Formula, Symmetry, Case, Theory, Remark, Result, observed
GaInY2S6, P-6m2, -, PBE, doubtful: it includes the strain energy of another functional's geometry, formation energy -1.27 eV atom⁻¹, -
Ga2ScN3, P3m1, -, WC, -, theoretical bandgap energy 2.41 eV, -
Cd2ZnF2Br4, P4/mmm, -, r2SCAN, doubtful, harmonic mean of the directional hole effective masses 1.228 m_0, -
α-magnesium, -, biaxially strained by +1% in the (0001) plane, PBEsol, without LO-TO splitting, ω_max(Γ) 260 1/cm, "unstrained Mg (hcp, P63/mmc): highest zone-centre phonon 7.23 THz, or 241 cm⁻¹ (290 K, Γ3+ mode, from force-constant fit to measured phonon data)"
wurtzite aluminum antimonide, P6_3mc, constrained to the GaSb lattice, PBE, -, isotropic aggregate VS 2.629 km s⁻¹; Debye characteristic temperature from elastic data 280.3 K, "unstrained AlSb (F-43m): transverse speed of sound 2.84 km/s; unstrained AlSb (zincblende, F-43m): Debye temperature 292 K (300 K)"
Ga5CuTe8, P-42m, -, PBEsol, -, average volume per atom 29.3 Å^3/atom, -
Nb3TaAs2Sb2, Pmm2, -, PET-OMat-S (machine-learned potential), -, G_Hill 70.23 GPa; E_VRH 181.1 GPa; Poisson's ratio (Hill) 0.289; aggregate compressional wave velocity VP 5.136 km s⁻¹; isotropic aggregate VS 2.797 km s⁻¹; Debye characteristic temperature from elastic data 343.8 K, -
PtPdTe2, Pmmm, "+3% strain along the [001] axis, no transverse cell relaxation", PET-OMat-S (machine-learned potential), -, strain energy per atom 11.14 meV/atom; uniaxial stress (tension positive) 4.154 GPa, -
VKOTe, Pmm2, -, SevenNet-0 (machine-learned potential), doubtful: it relaxed to a cell whose proportions differ from the given one's by over 8%, lowest optical phonon frequency at Γ (imaginary shown as negative) 35.12 1/cm, -
MgZn3O4, Amm2, -, PBEsol, -, average volume per atom 12.4 Å^3/atom, -
AlSc2YN4, C2, "(100)-plane biaxial strain: +1.5%, cell clamped out of plane", PBEsol, -, theoretical Eg^dir 0.291 eV, -
OsGe, P2_13, biaxially strained by -0.8% in the (111) plane, PBEsol, -, strain energy per atom 2.500 meV/atom; average in-plane stress (σxx + σyy)/2 (tensile > 0) -3.486 GPa, -
AlGa2N3, P3m1, -, PET-OMat-S (machine-learned potential), -, G_Hill 112.4 GPa; E_VRH 277.9 GPa; second-order elastic constant C11 354.7 GPa; second-order elastic constant C12 101.2 GPa; second-order elastic constant C13 70.09 GPa; second-order elastic constant C33 384.8 GPa, -
Al2Ta5C3, R-3m, -, SevenNet-l3i5 (machine-learned potential), -, bulk modulus B 194 GPa, -
RuZrSr2O6, I4/m, biaxially strained by +1.2% in the (001) plane, MACE-MPA-0 (machine-learned potential), -, strain energy per atom 3.080 meV/atom; average in-plane stress (σxx + σyy)/2 (tensile > 0) 3.029 GPa, -
thallium lead iodide, Pm-3m, at 6 gigapascals, rVV10, -, average electron effective mass 0.62 m_0, -